Calculated properties

## the gas-phase oxidative addition MoI4 + N2H4 → Mo(NH2)2I4
ωB97X-D3(BJ) results
Hirshfeld stockholder charge of the first reactant's molybdenum atom: 0.34 e
length of the reacting N–N bond in the second reactant: 1.42 angstrom
Mayer bond order for the N-N bond of the second reactant that undergoes reaction: 1.08
Hirshfeld atomic charge of N at the reaction center in reactant 2: -0.23 e